Compound & Symmetry & System & Functional & Remark & Result & expt. \\
\hline
double perovskite barium manganese tungstate & - & - & Boltzmann equation in the hybrid HSE06 & - & share of the lattice thermal conductivity that is tunnelling between modes at 300 K by the Boltzmann equation in HSE06 8.86 %; mean width of the phonons, as a share of their frequency, in HSE06 at 300 K 2.5 % & - \\
Tb4Zn3Al & Im-3m & - & r2SCAN & - & formation energy -0.40 eV per atom & - \\
orthorhombic Y$_2$TiO$_5$ & Pnma & - & r2SCAN & without LO-TO splitting & highest zone-center phonon frequency 681 cm⁻¹ & - \\
Cd3Hf2O7 & Cmc21 & - & r2SCAN & - & calculated band gap 2.51 eV & - \\
chalcopyrite LiInTe2 & I-42d & - & HSE06 & - & lattice thermal conductivity in its best direction at 300 K by the Boltzmann equation in HSE06 7.01 W/(m K) & - \\
rhombohedral calcium zirconium trioxide & R3c & - & r2SCAN & - & static dielectric constant 22.0 & CaZrO3 (perovskite, Pnma): static permittivity = 28 (ceramic, approximate) \\
CsAg(NO3)2 & C2/m & - & r2SCANh & - & calculated least direct gap 4.10 eV; calculated band gap with spin-orbit coupling 4.07 eV; density 3.86 g/cm³; energy above competing phases -9 meV/atom & - \\
trigonal FeCo$_3$Al$_2$ & P-3m1 & - & r2SCAN+rVV10 & - & net magnetic moment 0.85 μB per atom & - \\
orthorhombic RaTi$_2$O$_5$ & Pnma & (011)-oriented surface & r2SCAN & - & surface energy 0.78 J/m² & - \\
Cs2PtC2 & P-3m1 & (21-30) surface & r2SCAN & - & surface energy 0.31 J/m² & - \\
PaAs & Fm-3m & - & r2SCAN & - & density 10.53 g/cm³; cohesive energy 5.77 eV/atom; states at Fermi level 0.81 per eV per atom & - \\
BiTiNbO6 & Pna21 & - & HSE06 & - & net magnetic moment 0.00 μB per atom & - \\
Sc4SbTe3 & I4/mmm & - & r2SCAN, from the optical spectrum & - & plasma energy of the free electrons 4.17 eV & - \\
orthorhombic NbIrGe & Pnma & - & PBEsol & - & shear modulus 103 GPa; Young's modulus 271 GPa & - \\
orthorhombic Mg$_2$ZnTe$_3$ & Cmc2$_1$ & temperature: 300, grain: 50 & r2SCAN & - & lattice thermal conductivity along c at 300 K by the Boltzmann equation in r2SCAN 11.37 W/(m K); share of the lattice thermal conductivity in r2SCAN at 300 K that is left in grains of 50 nm 30.2 % & - \\
trigonal CdZn$_4$Te$_5$ & P3m1 & - & r2SCAN+rVV10 & - & lattice thermal conductivity along a at 300 K by the Boltzmann equation in r2SCAN 6.91 W/(m K); lattice thermal conductivity along b at 300 K by the Boltzmann equation in r2SCAN 6.91 W/(m K); lattice thermal conductivity along c at 300 K by the Boltzmann equation in r2SCAN 3.95 W/(m K); free path beyond which half of the heat is carried at 300 K by the Boltzmann equation in r2SCAN 88.2 nm; mean lattice thermal conductivity with one isotope of each element at 300 K by the Boltzmann equation in r2SCAN 6.09 W/(m K); share of the heat-carrying phonons' scattering that is by four-phonon collisions at 300 K by the Boltzmann equation in r2SCAN 23.9 % & - \\